DFT-HSE06 gives interstitial oxygen near the interface between amorphous Al<sub>2</sub>O<sub>3</sub> and bixbyite In<sub>2</sub>O<sub>3</sub>(001) (layer: amorphous Al<sub>2</sub>O<sub>3</sub>, distance from interface 1: 5.0 Å, bonded atoms: 2 Al + 1 O (charge 0), 3 Al (charge -2)) (remark: one site in one model; shallow levels aren't counted; its depth differs with its charge) a stable charge with the Fermi level at the VBM of bixbyite In2O3 of 0.00 e and a stable charge with the Fermi level at the CBM of bixbyite In2O3 of -2 e.